DFT results

| formula | space group | system | theory | remark | result |
|---|---|---|---|---|---|
| CuAu-I AlAs₂Ga | - | carbon substitutional on arsenic | r2SCAN with HSE06 band edges | - | transition level above valence band (0/-1) 0.04 eV; transition level below conduction band (0/-1) 1.80 eV |
| cubic yttria | #206 | germanium substitutional on yttrium | HSE06 | some electrons of Ge_Y(-2) may be the host's own | transition level above valence band (-1/-2) 5.15 eV; transition level below conduction band (-1/-2) 0.51 eV |
| cadmium germanium nitride | #122 | germanium vacancy | HSE06 | further charges may be stable | transition level above valence band (+4/+2) 0.60 eV; transition level below conduction band (+4/+2) 1.43 eV; transition level above valence band (+2/+1) 1.47 eV; transition level below conduction band (+2/+1) 0.55 eV; transition level above valence band (+1/0) 1.92 eV; transition level below conduction band (+1/0) 0.10 eV |
| Se₂TeY₂ | #71 | iron substitutional on yttrium | HSE06 | - | transition level above valence band (0/-1) 0.54 eV; transition level below conduction band (0/-1) 1.60 eV |
| CuInMgTe₃ | #8 | tellurium vacancy, Wyckoff position 2a (0.5, 0, 0.2) | HSE06 | further charges may be stable | transition level above valence band (+2/0) 0.21 eV; transition level below conduction band (+2/0) 1.21 eV |
| Ag2Al2Se3S | C2 | Co on Al's site | r2SCAN with HSE06 band edges | further charges may be stable | transition level above valence band (0/-1) 0.98 eV; transition level below conduction band (0/-1) 1.52 eV |
| CdCu₂S₄Si | #31 | fluorine substitutional on sulfur, on the 4b lattice site at 0.22, 0.84, 0.87 | HSE06 | further charges may be stable | transition level above valence band (+1/-1) 1.95 eV; transition level below conduction band (+1/-1) 0.38 eV |
| monoclinic hafnia | - | zirconium substitutional on hafnium paired with a carbon substitutional on oxygen | HSE06 | - | transition level above valence band (+4/+3) 2.61 eV; transition level below conduction band (+4/+3) 3.08 eV; transition level above valence band (+3/+1) 2.84 eV; transition level below conduction band (+3/+1) 2.85 eV; transition level above valence band (+1/-2) 2.97 eV; transition level below conduction band (+1/-2) 2.72 eV |
| BaPd₂S₄ | #11 | palladium vacancy, Wyckoff 2e, x = 0.52, y = 0.25, z = 0.01 | HSE06 | - | transition level above valence band (+2/+1) 0.41 eV; transition level below conduction band (+2/+1) 1.37 eV; transition level above valence band (-1/-2) 1.26 eV; transition level below conduction band (-1/-2) 0.52 eV |
| CdTe₂Zn | #115 | nitrogen substitutional on tellurium | HSE06 | - | transition level above valence band (0/-1) 0.06 eV; transition level below conduction band (0/-1) 1.76 eV |
| Mg₃O₄Zn | #65 | oxygen vacancy, 4h site at (0.25, 0, 0.5) | HSE06 | further charges may be stable | transition level above valence band (+2/+1) 2.65 eV; transition level below conduction band (+2/+1) 2.64 eV; transition level above valence band (+1/0) 3.11 eV; transition level below conduction band (+1/0) 2.18 eV |
| zinc telluride | #216 | tellurium divacancy | HSE06 | v_Te–v_Te can rearrange into a lower defect | transition level above valence band (+4/+2) 0.16 eV; transition level below conduction band (+4/+2) 2.08 eV; transition level above valence band (+2/0) 1.06 eV; transition level below conduction band (+2/0) 1.18 eV |
| LaTe₃Y | #63 | nitrogen substitutional on tellurium, Wyckoff site 4c, atomic coordinates 0, 0.91, 0.25 | HSE06 | - | transition level above valence band (0/-1) 0.02 eV; transition level below conduction band (0/-1) 0.55 eV |
| AlCu₂GaO₄ | #164 | gallium vacancy | HSE06 | - | transition level above valence band (-2/-3) 1.16 eV; transition level below conduction band (-2/-3) 1.73 eV |
| barytocalcite barium calcium carbonate | - | hydrogen interstitial | HSE06 | - | transition level above valence band (+1/-1) 3.38 eV; transition level below conduction band (+1/-1) 3.34 eV |
| barium hexafluoroarsenate | #1 | fluorine vacancy, Wyckoff position 1a (0.89, 0.35, 0.21) | HSE06 | - | transition level above valence band (+1/0) 4.48 eV; transition level below conduction band (+1/0) 3.57 eV; transition level above valence band (0/-1) 5.04 eV; transition level below conduction band (0/-1) 3.02 eV |
| Mg3Al2Si3O12 | Ia-3d | Ti on Al's site | HSE06 | - | transition level above valence band (+1/0) 3.97 eV; transition level below conduction band (+1/0) 3.08 eV; transition level above valence band (0/-1) 6.22 eV; transition level below conduction band (0/-1) 0.83 eV |
| AsBiCa₂O₆ | #36 | lead substitutional on bismuth | HSE06 | - | transition level above valence band (+1/0) 1.00 eV; transition level below conduction band (+1/0) 3.53 eV; transition level above valence band (0/-1) 1.33 eV; transition level below conduction band (0/-1) 3.20 eV |
| Ca₃Ge₂Sr | #26 | hydrogen interstitial | r2SCAN with HSE06 band edges | - | transition level above valence band (+1/-1) 0.20 eV; transition level below conduction band (+1/-1) 0.61 eV |
| cubic diamond (carbon) | - | tin–vacancy pair | r²SCAN | - | transition level above valence band (+2/+1) -0.25 eV; transition level above valence band (+1/0) 0.44 eV; transition level above valence band (0/-1) 1.86 eV; transition level above valence band (-1/-2) 2.71 eV |
| S₃Sb₄Se₃ | #26 | sulfur vacancy, on the 2b lattice site at 0.5, 0.45, 0.27 | r2SCAN+rVV10 with HSE06 band edges | further charges may be stable | transition level above valence band (+2/0) 1.02 eV; transition level below conduction band (+2/0) 0.48 eV |
| zinc silicate phase III | - | nitrogen substitutional on oxygen, Wyckoff site 4c, atomic coordinates 0.06, 0.25, 0.24 | HSE06 | - | transition level above valence band (0/-1) 3.01 eV; transition level below conduction band (0/-1) 1.70 eV |
| AgCaP | #189 | phosphorus vacancy, Wyckoff position 1a (0, 0, 0) | r2SCAN with HSE06 band edges | - | transition level above valence band (+1/0) 0.15 eV; transition level below conduction band (+1/0) 0.01 eV |
| Lu2Si2O7 | C2/m | As on Si's site | HSE06 | - | transition level above valence band (+1/-1) 3.96 eV; transition level below conduction band (+1/-1) 2.57 eV; transition level above valence band (-1/-3) 6.17 eV; transition level below conduction band (-1/-3) 0.37 eV |